Computed values

We ran PBEsol on HSE06 geometries on Au on Si's site next to In on Si's site in diamond cubic Si (Fd-3m) (charge +1, spin 1/2, about Cs symmetry) and found that its total spin-up minus spin-down population of the Au atoms is 0.11 electrons, its total spin-up minus spin-down population of the In atoms is 0.02 electrons and its total spin-up minus spin-down population of the Si atoms is 0.88 electrons.
When lanthanum at the coincidence-lattice interface between the (111) face of Cu and the (0001) face of Ru (lowest-energy site, 1 solute per 0.72 nm², 13:12 coincidence of surface cells, 16.1° rotation, Ru strained -2.7% and -2.7%) is calculated with DFT-r2SCAN (remark: an idealized interface, with no sites tried inside the Ru), the shortest La–Ru interatomic distance involving the solute is 2.44 Å, the shortest La–Cu interatomic distance involving the solute is 2.73 Å, the Bader charge on the La solute atom is 1.12 e and the La solute Voronoi volume is 15.3 Å^3.